Within PBEsol, the La4YCu5(110) surface (space group #123) (thickness t = 5.0 Å) is found to have a surface energy per unit area of 0.9 J/m^2.
The (11-20) surface of RuRhCoAl (space group P3m1) (4.1 Å film) was studied in r2SCAN+rVV10, where its surface energy per unit area equals 2.6 J/m^2.
the YCuO3(010) surface (space group #57) (thickness t = 6.1 Å) was studied in MACE-MPA-0 (machine-learned potential), where its surface energy per unit area equals 1.1 J/m^2.
Within PBEsol, the Te(001) surface (space group #221) (thickness t = 16.2 Å) is found to have a surface energy per unit area of 0.2 J/m^2.
the RuAsSe(001) surface (space group #4) (thickness t = 8.5 Å) was studied in PET-OMat-S (machine-learned potential), where its surface energy per unit area equals 0.8 J/m^2.
Within HSE06, the Ag2PbMnCl6(10-10) surface (space group #148) (thickness t = 7.7 Å) is found to have a surface energy per unit area of 0.1 J/m^2.
Within HSE06, the Ag4Cu(101) surface (space group #129) (thickness t = 11.3 Å) (remark: doubtful: it includes the strain energy of another functional's geometry) is found to have a surface energy per unit area of 0.9 J/m^2.
the CsSbF4(100) surface (space group #5) (thickness t = 3.8 Å) was studied in LDA, where its surface energy per unit area equals 0.2 J/m^2.
the LiLa2O3H(010) surface (space group #71) (thickness t = 9.3 Å) was studied in BLYP (remark: doubtful: it includes the strain energy of another functional's geometry), where its surface energy per unit area equals 0.8 J/m^2.
Within PET-OMat-S (machine-learned potential), the (110) surface of Pd3NiCu2 (space group P4/mmm) (6.2 Å film) is found to have a surface energy per unit area of 1.5 J/m^2.
the La4SSe5(100) surface (space group #71) (thickness t = 4.3 Å) was studied in PBEsol, where its surface energy per unit area equals 0.6 J/m^2.
Within r2SCAN+rVV10, the NbPdSi(110) surface (space group #62) (thickness t = 9.7 Å) (remark: doubtful: it includes the strain energy of another functional's geometry) is found to have a surface energy per unit area of 2.6 J/m^2.
Within PET-OMAD-S (machine-learned potential), the (001) surface of TiTa2Ge6 (space group C222) (13.5 Å film) is found to have a surface energy per unit area of 1.8 J/m^2.
Within HSE06, the (11-20) surface of LaZnPS (space group R-3m) (4.3 Å film) is found to have a surface energy per unit area of 0.5 J/m^2.
Within r2SCAN+D3(BJ), the Mg2Zn2Se3Te(010) surface (space group #8) (thickness t = 4.2 Å) is found to have a surface energy per unit area of 0.5 J/m^2.
Within SevenNet-0 (machine-learned potential), the InGaO2(11-20) surface (space group #166) (thickness t = 7.5 Å) is found to have a surface energy per unit area of 0.6 J/m^2.
the CaCu4Zn4(101) surface (space group #87) (thickness t = 3.8 Å) was studied in r2SCAN+D3(BJ), where its surface energy per unit area equals 1.4 J/m^2.
Within r2SCAN, the Mg4In3Ga2(001) surface (space group #12) (thickness t = 8.9 Å) is found to have a surface energy per unit area of 0.6 J/m^2.
The (11-20) surface of Zr2WVC4 (space group R3m) (4.7 Å film) was studied in r2SCAN+SOC (remark: doubtful: it includes the strain energy of another functional's geometry), where its surface energy per unit area equals 3.1 J/m^2.
Within PET-MAD-S 1.6 (machine-learned potential), the Ga5As2Sb3(100) surface (space group #119) (thickness t = 8.4 Å) is found to have a surface energy per unit area of 0.6 J/m^2.
Within HISS, the TaRhP(001) surface (space group #62) (thickness t = 7.1 Å) (remark: doubtful: it includes the strain energy of another functional's geometry) is found to have a surface energy per unit area of 2.5 J/m^2.
the TaWC2(11-20) surface (space group #187) (thickness t = 7.4 Å) was studied in SOGGA (remark: doubtful: it includes the strain energy of another functional's geometry), where its surface energy per unit area equals 3.6 J/m^2.
Within vdW-DF2, the Sc5Co4Pd(110) surface (space group #123) (thickness t = 4.3 Å) (remark: doubtful: it includes the strain energy of another functional's geometry) is found to have a surface energy per unit area of 1.4 J/m^2.
Within r2SCAN, the AgInTiS3(010) surface (space group #63) (thickness t = 7.6 Å) is found to have a surface energy per unit area of 0.5 J/m^2.